Within hybrid DFT (HSE06), K2CdGeSe2S2 [No. 5] is found to have an alloy formation enthalpy from the I-42m parent compounds K2CdGeSe4 and K2CdGeS4 of 4.421 meV atom⁻¹.